First-principles data

* Nb4Ru5Zn (P4/mmm), neutral Nb-on-Ru antisite (next to 8 Nb and 6 Ru), 40-atom cell, from the pure elements: BEEF-vdW (remark: doubtful: it includes the strain energy of another functional's geometry) E_form -0.19 eV
* Mg4Ag3Ge (R-3m), neutral Ge vacancy, 32-atom cell, from the pure elements: PET-OMAD-S (machine-learned potential) E_form 0.55 eV
* Hf2ZrFe4Ge4 (C2/m), neutral Hf-on-Ge antisite (6-fold site), 33-atom cell, from the pure elements: PET-OMat-S (machine-learned potential) E_form 1.93 eV
* LaBiO3 (R-3, No. 148), neutral bismuth vacancy, 30-atom cell, from the pure elements: DFT-r2SCAN E_form 4.20 eV
* VW4Ge2Si8 (Fmm2, No. 42), neutral antisite vanadium on the germanium sublattice, 45-atom cell, from the pure elements: DFT-HSE06 (remark: doubtful: it includes the strain energy of another functional's geometry) E_form 0.56 eV
* In2Ga2PSb3 (P3m1), neutral P-on-In antisite (next to 4 Sb), 32-atom cell, from the pure elements: optB88-vdW (remark: doubtful: it includes the strain energy of another functional's geometry) E_form 1.15 eV
* LuPdSn (P31m, No. 157), neutral lutetium self-interstitial, 27-atom cell, from the pure elements: SevenNet-0 (machine-learned potential) (remark: doubtful: it relaxed to a cell whose proportions differ from the given one's by over 8%) E_form 2.38 eV
* Ba2AuTe2F2 (P-4m2, No. 115), neutral barium vacancy, 28-atom cell, from the pure elements: r2SCAN+SOC E_form 6.01 eV